intermetallic CdLaPd (space group P-62m)
functional: DFT (PBEsol)
ρ: 8.599 g/cm^3
⟨d_NN⟩: 2.920 Å
a-axis lattice constant: 7.645 Å
c-axis lattice parameter: 4.094 Å
Cd–neighbour distance averaged over the 6 closest atoms: 2.997 Å

PtSeS (space group P3m1)
functional: r2SCAN+D3(BJ)
ρ: 8.626 g/cm^3
⟨d_NN⟩: 2.441 Å
Se–neighbour distance averaged over the 3 closest atoms: 2.484 Å
S–neighbour distance averaged over the 3 closest atoms: 2.419 Å